DFT results

formula; symmetry; case; method; remark; angle between ⟨110⟩ and the displacement of the defect O atom [degrees]
cubic Y2O3; Ia-3; Hf on Y's site next to interstitial O, charge -1, C1 symmetry, local vibrational mode: the 2nd highest of 3; r2SCAN; may lie within the host's longitudinal optical band; 9